Calculated properties

formula; system; method; remark; shift of the vacuum level from the unmodified surface (against the potential deep in the slab) [eV]
initially bare In2O3(111) slab in the bixbyite structure with 1.7 O/nm² removed and 2 F added in place of each; 1.78 nm² cell; rev-vdW-DF2//r2SCAN+rVV10; -; 0.43
rearranged clean β-Ga2O3(010) + 5.1 adsorbed HCl per nm²; 1.37 nm² cell; RPBE//r2SCAN+rVV10; a rebuilt layer, which a real surface needn't reach; -0.23
(2×1) Si(100) with H on every dimer atom, one each, plus 5.1 adsorbed HF per nm²; 1.18 nm² cell; r2SCAN+rVV10; "a rebuilt layer, which a real surface needn't reach; this method missed its lab check on level shifts"; 0.47
hydroxylated monoclinic HfO2(001), with 7.6 bridging OH per nm², after adsorbing 7.6 HCl per nm²; 1.05 nm² cell; HSE06//r2SCAN+rVV10; -; 1.34
SiO2(101) (α-cristobalite, 4.9 F/nm² termination + 0.6 adsorbed HF/nm²); 1.63 nm² cell; r2SCAN+rVV10; a rebuilt layer, which a real surface needn't reach; -0.24
a rearranged form of amorphous Al2O3 with OH, after adsorbing 0.9 HF per nm²; 1.11 nm² cell; RPBE//r2SCAN+rVV10; "a rebuilt layer, which a real surface needn't reach; one patch of a glass that a learned potential made"; 0.08
1.3 nm⁻² HCl adsorbed on β-Si3N4(0001) with 6.0 nm⁻² NH2 and 6.0 nm⁻² NH; 1.50 nm² cell; r2SCAN+rVV10; -; 1.72
AlN(10-10), with one OH on each top Al and one H on each top N, after adsorbing 6.5 HCl per nm²; 0.93 nm² cell; HSE06//r2SCAN+rVV10; "a rebuilt layer, which a real surface needn't reach; the starting surface has a lower form"; 0.75
initially clean MgO(100) with 2.8 nm⁻² of O replaced, each by 2 Br; 1.41 nm² cell; RPBE//r2SCAN+rVV10; a rebuilt layer, which a real surface needn't reach; 2.28
germanium (100) surface, initially bare with p(2×2) buckled dimers, with 6.3 × 10¹⁴ H atoms/cm² adsorbed; 1.28 nm² cell; rev-vdW-DF2//r2SCAN+rVV10; r2SCAN+rVV10 missed its lab check on level shifts; -0.07
hydroxylated anatase TiO2(001) (4.7 terminal OH nm⁻²) after exchange of 1.6 OH nm⁻² for Cl; 1.28 nm² cell; rev-vdW-DF2//r2SCAN+rVV10; -; 0.45
initially bare Si0.5Ge0.5(100), with buckled dimers (p(2×2)), after adsorbing 6.5 Br per nm²; 1.23 nm² cell; HSE06//r2SCAN+rVV10; "one random arrangement of the alloy; r2SCAN+rVV10 missed its lab check on level shifts"; 0.87
initially bare wurtzite ZnO(10-10) after replacing 4.5 O per nm² by 2 Cl apiece; 1.34 nm² cell; HSE06//r2SCAN+rVV10; a rebuilt layer, which a real surface needn't reach; 0.81